r2SCAN meta-GGA predicts that Pb2IrO4 [P42/mbc] has a volumetric mass density of 9.59 g cm⁻³, a cohesive energy Ec of 4.53 eV atom⁻¹ and a total DOS at the Fermi energy of 0.257 per eV per atom.